{"formula": "Ta2Nb", "case": "(10-10) film, about 12 Å thick ({211} on the underlying cubic axes)", "xc": "SCAN+rVV10", "E_vac − E_F [eV]": 3.97}
{"formula": "ordered LaSb2O4Br0.5Cl0.5", "sg": "#139", "xc": "HSE", "computed VBM–CBM gap [eV]": 1.30}
{"formula": "B2PSb", "sg": "#160", "case": "substitutional Si impurity at the P site (site 2 of 2), substitution level 1/18", "xc": "r2SCAN+SOC", "remark": "doubtful: it includes the strain energy of another functional's geometry", "ΔE_sub [eV]": 0.45}
{"formula": "MgPbSn4Se6", "sg": "P2/m", "case": "neutral Se vacancy (site 4 of 4), 24-atom cell", "xc": "rSCAN", "computed E_gap (HOMO-LUMO) [eV]": 0.185}
{"formula": "CuBi", "case": "sheet", "xc": "r²SCAN", "E_vac − E_F [eV]": 3.83}
{"formula": "ordered In0.5Ga0.5Se0.125S0.125Te0.75", "sg": "#6", "xc": "GGA-PBEsol", "formation enthalpy [eV/atom]": -0.29}
{"formula": "AlAg6Mg5", "sg": "#12", "case": "substitutional Ga impurity at the Mg site (site 3 of 3), substitution level 1/10", "xc": "HSE", "remark": "doubtful: it includes the strain energy of another functional's geometry", "ΔE_sub [eV]": 0.41}
{"formula": "ZnW4Ta5", "case": "(101) thin film, ~13 Å slab cut parallel to {510} of the cubic parent structure, with Nb occupying the outermost Ta sites", "xc": "r²SCAN", "E_vac − E_F [eV]": 3.89}
{"formula": "GaZnFe4 (010)", "sg": "#12", "case": "6.0 Å thick layer", "xc": "HSE", "E_vac − E_F [eV]": 4.58}
{"formula": "AlZn2La3 (110)", "sg": "#123", "case": "10.4 Å thick layer", "xc": "r²SCAN", "mean NN distance [Å]": 3.169, "height difference between the highest and lowest nuclei in the film [Å]": 8.107, "min. internuclear distance [Å]": 3.061}
{"formula": "TiHf2Te6", "case": "neutral Hf-site vacancy in a sheet, 27 atoms per supercell", "xc": "r²SCAN", "remark": "doubtful", "density of states within about 0.4 eV of the Fermi energy [states/eV per atom]": 0.397}
{"formula": "Si6C5Ge", "sg": "Pm", "case": "neutral C vacancy (site 4 of 5), 24-atom cell, from the pure elements", "xc": "r²SCAN", "formation energy E_f [eV]": 3.35}
{"formula": "Ga2AlFe6B6", "sg": "#12", "xc": "MACE-MPA-0 (machine-learned potential)", "formation enthalpy [eV/atom]": -0.31}
{"formula": "Al3Sc2Ge2", "sg": "#12", "xc": "GGA-PBEsol", "density of states within about 0.2 eV of the Fermi energy [states/eV per atom]": 0.321}
{"formula": "InRh2Np2 (100)", "sg": "#127", "case": "3.7 Å thick layer", "xc": "HSE", "density of states within about 0.2 eV of the Fermi energy [states/eV per atom]": 0.400, "electron spin polarization in an energy window around E_F [%]": -2.78}
{"formula": "Mn4VTi3", "sg": "#123", "xc": "vdW-DF3-opt2", "remark": "doubtful: the average over energy may be far from the value at the Fermi level itself, and can even change the other way", "density of states within about 0.4 eV of the Fermi energy [states/eV per atom]": 1.016}
{"formula": "SrZn2", "sg": "P6/mmm", "case": "(10-11) surface, 14.2 Å film", "xc": "GGA-PBEsol", "surface formation energy [J m-2]": 0.63}
{"formula": "Sc5Si2Te2", "sg": "#64", "xc": "HSE12", "density of states within about 0.4 eV of the Fermi energy [states/eV per atom]": 0.582}
{"formula": "LaTl2BiSe4", "sg": "P2/m", "case": "neutral Bi-on-Tl antisite (site 1 of 2), 32-atom cell, from the pure elements", "xc": "r²SCAN", "formation energy E_f [eV]": 1.93}
{"formula": "B2 MnNi", "sg": "#221", "case": "substitutional Pb impurity at the Mn site, substitution level 1/16", "xc": "r²SCAN", "a [Å]": 2.943, "average distance from the impurity site to the 8 nearest atoms [Å]": 2.637, "relative change in mean atomic volume [%]": 2.410}
{"formula": "L10 CuAu", "sg": "#123", "case": "substitutional Er impurity at the Au site, substitution level 1/16", "xc": "GGA-PBEsol", "a [Å]": 2.888, "unit-cell parameter c [Å]": 3.469, "average distance from the impurity site to the 12 nearest atoms [Å]": 2.823, "relative change in mean atomic volume [%]": 1.853}
{"formula": "WPd2", "sg": "I4/mmm", "xc": "HSE", "remark": "doubtful: it includes the strain energy of another functional's geometry", "formation enthalpy [eV/atom]": -0.06}
{"formula": "Ni2HfSi2", "sg": "#129", "xc": "PET-OMat-S (machine-learned potential)", "formation enthalpy [eV/atom]": -0.75}
{"formula": "Sn2Pd4MgSr (11-20)", "sg": "#166", "case": "11.3 Å thick layer", "xc": "HSE", "E_vac − E_F [eV]": 3.90}
{"formula": "Al", "sg": "R-3m", "case": "(0001) surface, 14.0 Å film", "xc": "r²SCAN", "surface formation energy [J m-2]": 0.79, "lab value": "Al (Fm-3m): mean surface energy = 0.98 J/m²"}
{"formula": "Al3CuNi2", "sg": "#11", "case": "neutral Al-on-Ni antisite (site 1 of 2), 24 atoms per supercell", "xc": "vdW-DF2", "density of states within about 0.4 eV of the Fermi energy [states/eV per atom]": 0.247}
{"formula": "ScHfN2", "sg": "P63/mmc", "case": "neutral B interstitial, 32-atom cell", "xc": "r²SCAN", "density of states within about 0.4 eV of the Fermi energy [states/eV per atom]": 0.223}
{"formula": "AlNiCoNb", "sg": "#216", "case": "neutral Nb-site vacancy, supercell size: 32 atoms, reference: pure elements", "xc": "optB88-vdW", "remark": "doubtful: it includes the strain energy of another functional's geometry", "formation energy E_f [eV]": 0.47}
{"formula": "AuURbSe3 (110)", "sg": "#63", "case": "11.9 Å thick layer", "xc": "r²SCAN", "max. atomic spin moment m_s [Bohr magnetons]": 2.146}
{"formula": "In2Pd4Ti3 (10-10)", "sg": "#164", "case": "7.7 Å thick layer", "xc": "r²SCAN", "surface formation energy [J m-2]": 1.54}
{"formula": "calcium tungstate (101)", "sg": "#88", "case": "14.2 Å thick layer", "xc": "HSE", "computed VBM–CBM gap [eV]": 5.66}
{"formula": "Y4N2STe2", "sg": "C2/m", "case": "neutral H interstitial, 27-atom cell", "xc": "r2SCAN+D3(BJ)-ATM", "remark": "doubtful", "total magnetization of the cell [Bohr magnetons]": 0.169, "max. atomic spin moment m_s [Bohr magnetons]": 0.010}